| Formula | Space group | System | Theory | Lower vibrational energy ħω of He perpendicular to the migration path (host atoms fixed) [meV] | Vibrational quantum of He for the higher of two modes orthogonal to the reaction coordinate (rigid host) [meV] |
|---|---|---|---|---|---|
| OsAl | No. 221 | He<sub>i</sub> diffusion, highest-energy TS for 3D migration, He coordination: 1 Os + 2 Al | r2SCAN | 58 | 128 |